Simulation summary

Compound	Symmetry	Functional	Remark	Total energy with respect to the CuPt structure type [meV per atom]
MnFe	Pm-3m	DFT-LDA	doubtful: it includes the strain energy of another functional's geometry	160.2